DFT results

When the K₂LiScCl₆(100) surface (I4/m, no. 87) (6.9 Å thick film) is calculated with DFT (PBEsol), the electron affinity χ is 2.51 eV.